Calculated properties

We ran PBEsol on Mo<sub>2</sub>Ru<sub>3</sub>Ag<sub>3</sub> [Amm2, No. 38] and found that its volume is 15.0 Å³ per atom.
When VCo4Ni3Si4 [Pm] is calculated with PET-OMat-S (machine-learned potential), the lowest optical phonon at the zone centre (negative if imaginary) is 89.20 cm⁻¹.
We ran LDA on B<sub>2</sub>NSb [P-6m2, No. 187] (remark: doubtful: it relaxed to a cell whose proportions differ from the given one's by over 8%) and found that its volume is 14.5 Å³ per atom.
When YScN2 [I41/amd] is calculated with r²SCAN, the lowest optical phonon at the zone centre (negative if imaginary) is 71.72 cm⁻¹.
When KNaPbN<sub>2</sub> [P-4m2, No. 115] is calculated with CHGNet 0.3.0 (machine-learned potential), the volume is 20.9 Å³ per atom.
We ran PBEsol on In5AlAs6 [P-4m2] and found that its volume is 27.3 Å³ per atom.
When LaRuSi [P4/nmm] is calculated with r²SCAN, the density of states within about 0.2 eV of the Fermi level is 0.701 states/eV per atom.
When ordered Sn<sub>0.2</sub>Ge<sub>0.4</sub>Si<sub>0.4</sub> [R3m, No. 160] (at 1 GPa) is calculated with RPBE, the calculated band gap is 0.00 eV.
When ordered PtSi<sub>0.25</sub>Ge<sub>0.75</sub> [Pm, No. 6] (+2% biaxial strain in the (001) plane) is calculated with r²SCAN, the density of states within about 0.2 eV of the Fermi level is 0.238 states/eV per atom, the energy relative to the unstrained cell is 8.949 meV/atom and the mean in-plane stress, positive in tension is 4.396 GPa.
When B<sub>2</sub>NP [P3m1, No. 156] is calculated with PBE+D3(BJ), the density of states within about 0.4 eV of the Fermi level is 0.222 states/eV per atom.
We ran PBEsol on Cu<sub>4</sub>OS [P-43m, No. 215] (+1% uniaxial strain along [111]) and found that its lattice constant a is 4.540 Å, its density is 5.363 g/cm³, its mean distance to the nearest neighbour is 1.880 Å, its shortest distance from S to its first shell of neighbours is 2.096 Å, its longest distance from S to its first shell of neighbours is 2.096 Å and its mean transverse strain is -0.513 %.
When AlBNP [P-6m2] (+3% uniaxial strain along [11-20]) is calculated with PBE+D3(BJ), the energy relative to the unstrained cell is 14.41 meV/atom and the uniaxial stress, positive in tension is 10.85 GPa.
When MgAs<sub>2</sub>O<sub>6</sub> [P4<sub>2</sub>/mnm, No. 136] is calculated with MACE-MPA-0 (machine-learned potential) (remark: without LO-TO splitting), the highest zone-center phonon frequency is 793 cm⁻¹.
We ran SevenNet-l3i5 (machine-learned potential) on ZrNi<sub>4</sub>Ag [F-43m, No. 216] and found that its volume is 13.3 Å³ per atom.
We ran r²SCAN on NiAg<sub>2</sub>Al<sub>5</sub> [Pmm2, No. 25] (-1.2% biaxial strain in the (001) plane) and found that its density of states within about 0.2 eV of the Fermi level is 0.355 states/eV per atom.
When 1T-PtSe<sub>2</sub> [P-3m1, No. 164] (+2% uniaxial strain along [0001], other dimensions held) is calculated with LDA, the calculated band gap is 0.00 eV. In the lab, PtSe2 (1T, P-3m1) shows a band gap of 0.62 eV (film, bilayer, scanning tunneling spectroscopy).
When hexagonal Ge<sub>2</sub>Sb<sub>2</sub>Te<sub>5</sub> [P-3m1, No. 164] (-2% biaxial strain in the (0001) plane) is calculated with rev-vdW-DF2 (remark: doubtful: the gap is so narrow that the bands may be crossed or inverted), the calculated band gap is 0.14 eV. Measurements on unstrained Ge2Sb2Te5 (hexagonal, P-3m1) find an optical gap of 0.5 eV.
When beta-BeO (+1% biaxial strain in the (001) plane) is calculated with GW (G0W0@PBE), the calculated smallest direct gap is 9.819 eV. Experiment gives unstrained BeO (P63mc) a band gap of 10.6 eV.
When Al4S2SeTe [Fmm2] is calculated with MACE-MPA-0 (machine-learned potential) (remark: doubtful: it relaxed to a cell whose proportions differ from the given one's by over 8%), the lowest optical phonon at the zone centre (negative if imaginary) is -112.7 cm⁻¹.
When IrCoNiSi6 [Imm2] is calculated with PBE, the density of states within about 0.2 eV of the Fermi level is 0.261 states/eV per atom.
We ran PBE on Cu<sub>2</sub>GaAlS<sub>4</sub> [I-4, No. 82] (+2.25% biaxial strain in the (001) plane) (remark: doubtful) and found that its longest distance from S to its first shell of neighbours is 2.347 Å.
We ran PBE+U on GdPtSi2 [Immm] and found that its volume is 18.4 Å³ per atom.
When PtP<sub>2</sub> [C2/c, No. 15] is calculated with MACE-MPA-0 (machine-learned potential), the bulk modulus is 159 GPa.
When WN [P6<sub>3</sub>mc, No. 186] is calculated with PBEsol, the density is 14.23 g/cm³, the mean distance to the nearest neighbour is 1.987 Å, the lattice constant a is 2.887 Å, the lattice constant c is 6.399 Å and the shortest distance from W to another atom is 1.987 Å. When WN (hexagonal, P-6m2) is measured, the density is 15940 kg/m³.